Sr2CaGa [P4/mmm] by r²SCAN => spectral width of the indefinite-permittivity range 0.00 eV, absorptive part ε_2 of the interband dielectric function averaged from 800 to 2500 nm 36
xenotime-type HoAsO4 by r²SCAN => CBM effective mass 0.47 m0
Sc4Pd2Pt3 [No. 12] by r²SCAN => plasma energy ħω_p 3.43 eV, rms electron group velocity at E_F 3.78 ×10⁵ m/s, interconnect figure of merit ρλ 17.1 ×10⁻¹⁶ Ω m², min. plasma freq. 3.23 eV, max. plasma freq. 3.58 eV, figure of merit ρλ along the optimal transport axis 15.8 ×10⁻¹⁶ Ω m²
Sc4Rh3Ir [No. 139] by r²SCAN => partial DOS of Sc 3d states at E_F per eV and Sc atom 0.17, partial DOS of Rh 4d states at E_F per eV and Rh atom 0.26, partial DOS of Ir 5d states at E_F per eV and Ir atom 0.21
TlCeW2O8 [C2/c] by r2SCAN+U => shortest W–O distance 1.79 Å, shortest Ce–O distance 2.40 Å, shortest Tl–O distance 2.87 Å
Y2Ga2Al3 [C2/m] by r²SCAN => zz component of the Y electric-field-gradient tensor in its principal axis system -3.62 ×10²¹ V/m², Y-site field-gradient asymmetry parameter 0.72, zz component of the Ga electric-field-gradient tensor in its principal axis system 4.72 ×10²¹ V/m², Ga-site field-gradient asymmetry parameter 0.10, Ga NQCC (absolute value) 19.5 MHz, highest zero-field quadrupole resonance frequency of the Ga nuclei 9.77 MHz
Zr3NiRh2Zn3 [No. 189] by r²SCAN => g(E_F) 0.66 per eV per atom
La5RuAg2 [No. 55] by r²SCAN => plasma energy ħω_p 2.23 eV, rms electron group velocity at E_F 2.51 ×10⁵ m/s, interconnect figure of merit ρλ 26.6 ×10⁻¹⁶ Ω m², min. plasma freq. 1.92 eV, max. plasma freq. 2.67 eV, figure of merit ρλ along the optimal transport axis 19.2 ×10⁻¹⁶ Ω m²
Sc4RhGa3 [No. 123] by r²SCAN => mean Bader basin volume V_Bader of Sc 11.6 Å^3, mean Bader basin volume V_Bader of Rh 24.7 Å^3, mean Bader basin volume V_Bader of Ga 24.6 Å^3
Hf3PdPt2In2Al [No. 38] by r²SCAN => number of 5s electrons per indium atom in filled states 1.1, occupied In 5s band centre relative to E_F -6.72 eV, number of 5p electrons per indium atom in filled states 2.5, occupied In 5p band centre relative to E_F -3.39 eV, number of 3p electrons per aluminum atom in filled states 2.3, occupied Al 3p band centre relative to E_F -3.66 eV
orthorhombic TeF6 by r2SCAN+rVV10 => mean Bader basin volume V_Bader of Te 7.5 Å^3, mean Bader basin volume V_Bader of F 14.8 Å^3
C32H24Cl2Cu2N4O6 [No. 2] by HSE06 => largest magnitude of the magnetisation integrated over one Cu-centred atomic sphere 0.75 Bohr magnetons
NaPTeO5 [P-1] by r²SCAN => formation energy per atom -1.94 eV/atom
TiPd14Ag [No. 123] by r²SCAN => zz component of the Ti electric-field-gradient tensor in its principal axis system -1.22 ×10²¹ V/m², Ti-site field-gradient asymmetry parameter 0.00, Ti NQCC (absolute value) 7.26 MHz, highest zero-field quadrupole resonance frequency of the Ti nuclei 1.56 MHz, zz component of the Ag electric-field-gradient tensor in its principal axis system 1.47 ×10²¹ V/m², Ag-site field-gradient asymmetry parameter 0.00
CsPtUO6 [No. 74] by r²SCAN => CIE L* 52, CIELAB a* 0.00, color parameter b* -9, CIE 1976 a,b chroma 9
Rb2PbP2O7 [No. 15] by r²SCAN => m*_DOS (electrons) 1.4 m0, CB effective density of states at room temperature 4.4e+19 cm^-3, energy offset of the second conduction band from the first 0.03 eV, hole eff. mass 2.9 m0, hole density-of-states effective mass 2.9 m0, valence-band effective DOS at room temperature 1.2e+20 cm^-3